DFT results

Compound, Symmetry, Case, Functional, Remark, Isotropic HFCC for lanthanum-139 [MHz], b(¹³⁹La) (A∥ = a_iso + 2b) [MHz]
hexagonal lanthanum oxide, P-3m1, "complex of interstitial oxygen and lanthanum-site zirconium, charge 0, spin 1/2, about Cs symmetry, nucleus: La with 8 O at 2.38 to 2.98 Å, 2.98 Å from the atom with the most spin, mean of 2 alike", DD-PBE0 on HSE06 geometries, this charge is never the stable one; the isotropic part lacks core polarization, -17.6, -1.27